DFT results

Compound, Space group, Method, Result
LaPdAl5, P4/mmm, r2SCAN meta-GGA, plasma frequency 5.04 eV; rms Fermi velocity 7.43 ×10⁵ m/s; resistivity times mean free path 15.7 ×10⁻¹⁶ Ω m²; lowest plasma frequency 3.56 eV; highest plasma frequency 5.64 eV; resistivity times mean free path along best axis 13.1 ×10⁻¹⁶ Ω m²
YTlTe2O8, No. 15, r2SCAN meta-GGA, nearest neighbours (Te–O) 1.84 Å; nearest neighbours (Y–O) 2.20 Å; nearest neighbours (Tl–O) 2.82 Å
Nb3CS3, No. 11, r2SCAN meta-GGA, states at the Fermi level 0.30 per eV per atom
C8H6EuNO8, P-1, r2SCAN+rVV10, gap slope with pressure 18.1 meV/GPa; theoretical gap slope with log volume -0.20 eV; theoretical least direct gap slope with log volume -0.17 eV; log moment slope with log volume 0.01; hydrostatic bulk modulus 10.8 GPa
TiHf3Sb2P2, No. 156, r2SCAN meta-GGA, field gradient Vzz (Ti) -1.21 ×10²¹ V/m²; field gradient's asymmetry (Ti) 0.00; quadrupole coupling size (Ti) 7.23 MHz; highest NQR line (Ti) 1.55 MHz
Sc2Y2Si2C, No. 139, r2SCAN meta-GGA, nearest neighbours (Sc–C) 2.19 Å; nearest neighbours (Y–C) 2.49 Å; nearest neighbours (Sc–Si) 2.96 Å
Sn4In2Mg3, No. 12, r2SCAN meta-GGA, "electrons per atom (filled shells, Sn 5p) 2.9; band centre from the Fermi level (filled shells, Sn 5p) -3.08 eV"
BiCdSrI, No. 166, HSE06 hybrid DFT, theoretical least direct gap 0.42 eV; theoretical band gap with spin-orbit coupling 0.00 eV
ULiI4Br2, No. 12, HSE06 hybrid DFT, theoretical band gap 1.92 eV
PdK2O2, No. 71, r2SCAN shifted to the HSE06 gap, refractive index at 589 nm (along a) 2.19; refractive index at 589 nm (along b) 2.02; refractive index at 589 nm (along c) 1.87
C17H15N3OS, No. 2, r2SCAN+rVV10, mean electron effective mass 7.00 electron masses
Bi2CrTi4, No. 140, r2SCAN meta-GGA, field gradient Vzz (Ti) 1.79 ×10²¹ V/m²; field gradient's asymmetry (Ti) 0.29; quadrupole coupling size (Ti) 10.7 MHz; highest NQR line (Ti) 2.27 MHz; field gradient Vzz (Cr) -2.44 ×10²¹ V/m²; field gradient's asymmetry (Cr) 0.00
AgCu4Sr, No. 216, r2SCAN meta-GGA, wavelength (dip in reflectance) 500 nm; reflectance (dip in reflectance) 53 %
Cs5SbS4F2, Amm2, r2SCAN+rVV10, field gradient Vzz (Sb) -1.26 ×10²¹ V/m²; field gradient's asymmetry (Sb) 0.98; quadrupole coupling size (Sb) 16.5 MHz; highest NQR line (Sb) 4.39 MHz; field gradient Vzz (F) 0.32 ×10²¹ V/m²; field gradient's asymmetry (F) 0.70
MgV2Pd8, C2/m, r2SCAN meta-GGA, formation energy -0.34 eV per atom
MnCoNiTe3, No. 11, r2SCAN+rVV10, mean Bader charge (Ni) -0.12 e; mean Bader charge (Co) 0.23 e; mean Bader charge (Mn) 0.85 e; mean Bader charge (Te) -0.32 e